Simulation summary

Compound; Space group; System; Theory; Remark; Result; measured
monoclinic BaH₄O₂I₂; C2/c; tellurium atom occupying an iodine lattice site, 1/8 substitution; HSE06; -; "calculated widest gap near the Fermi level 2.796 eV; calculated gap between filled and empty levels 1.327 eV; net spin moment of the cell 1 μB; largest spin moment on one atom 0.448 μB"; -
tetragonal Sr₂Cu₄Ga₃Sn; P-4m2; neutral gallium vacancy defect (4-fold site), supercell size: 30 atoms; HSE06; -; density of states within about 0.4 eV of the Fermi level 0.377 states/eV per atom; -
monoclinic GaTe; C2/m; Cl substituting for Te (site 3 of 3), 1 in 18; HSE06+D3(BJ); -; "calculated widest gap near the Fermi level 1.417 eV; calculated gap between filled and empty levels 0.000 eV"; undoped GaTe (layered, C2/m): band gap = 1.8 eV (0 K)
Fr2N2Br; C2/m; -; r2SCAN; -; energy of formation -0.9 eV per atom; -
hexagonal RhCo₃; P6₃/mmc; -; PBEsol; -; energy of formation 0.0 eV per atom; -
tetragonal Fe₅Si₂Ge; I4/mmm; -; mBEEF; -; "density of states within about 0.4 eV of the Fermi level 0.345 states/eV per atom; spin polarisation near the Fermi level 80.01 %; largest spin moment on one atom 2.782 μB"; -
Nb2CoSi2; C2/m; (100) surface, 8.4 Å film; r2SCAN+rVV10; -; work function 4.1 eV; -
cubic Ca₃InO; Pm-3m; -; HSE06; -; energy of formation -1.4 eV per atom; -
CaCoF4; I41/a; (001) surface, 5.5 Å film; HSE06; -; net moment 0.5 μB per atom; -
tetragonal La₄YCu₅ (110); P4/mmm; 10.0 Å thick film; BLYP; doubtful: it includes the strain energy of another functional's geometry; surface energy 0.7 J/m²; -
RbHgGaF6; P312; neutral He interstitial, 27-atom cell; HISS; -; "calculated widest gap near the Fermi level 6.233 eV; calculated gap between filled and empty levels 6.233 eV"; -
hexagonal Co₃Pd; P6₃/mmc; -; MACE-MPA-0 (machine-learned potential); -; bulk modulus 182 GPa; -
tetragonal CaRhSi (100); P4/nmm; 14.3 Å thick film; HSE06; -; calculated band gap 0.0 eV; -
tetragonal Ca₃Mg₄La; P4/mmm; neutral calcium interstitial, 32-atom supercell, referenced to the pure elements; r2SCAN+rVV10; -; defect formation energy 2.0 eV; -
cubic V₂MoCr; Fm-3m; neutral vanadium vacancy defect, supercell size: 32 atoms; r2SCAN; -; density of states within about 0.4 eV of the Fermi level 0.934 states/eV per atom; -
monoclinic ZrTi₂MoN₂; P2/m; boron atom occupying a nitrogen lattice site (next to 4 Ti and 2 Zr), 1/8 substitution; r2SCAN; -; substitution energy 3.5 eV; -
Ba2IrO4; I4/mmm; Ca substituting for Ba, 1 in 10; PBEsol; -; substitution energy 0.1 eV; -
tetragonal AgBGeO₄; I-4; neutral germanium vacancy defect, supercell size: 28 atoms; r2SCAN; -; "net spin moment of the cell 3.999 μB; largest spin moment on one atom 0.519 μB"; -
InCu3O2; Ibam; neutral Cu-on-In antisite, 36-atom cell, from the pure elements; MS-PBEl; doubtful: it includes the strain energy of another functional's geometry; defect formation energy 0.3 eV; -
orthorhombic Ca₃NbN₃; Cmcm; -; r2SCAN; -; "lattice constant a 8.767 Å; lattice constant b 10.63 Å; lattice constant c 5.126 Å"; -
ZrMn2B2; I4/mmm; -; LDA; doubtful: it includes the strain energy of another functional's geometry; energy of formation -0.6 eV per atom; -
tetragonal SrMgAlSn₂; I-4m2; neutral nitrogen interstitial defect, supercell size: 45 atoms; HSE06; -; density of states within about 0.4 eV of the Fermi level 0.293 states/eV per atom; -
PdAg; P-6m2; (11-20) surface, 5.6 Å film; BLYP; -; calculated band gap 0.0 eV; -
Y2VAsO8; I-4m2; -; LDA; -; "transverse speed of sound in a polycrystal 3.445 km/s; elastic Debye temperature 493.6 K"; -